Computed values

Tl2YAcS4 [P2/m, monoclinic] by r²SCAN+rVV10 → electrons per atom (filled shells, Tl 6s) 1.9, band centre from the valence band top (filled shells, Tl 6s) -4.40 eV, electrons per atom (filled shells, Tl 6p) 0.9, electrons per atom (filled shells, Y 4d) 1.7, electrons per atom (filled shells, Ac 6d) 1.8, electrons per atom (filled shells, Ac 5f) 0.5
LaCu2As2 [P4/nmm, tetragonal] by DFT-r2SCAN → interband ε2 (3 eV) 15, interband ε2 (5 eV) 7.5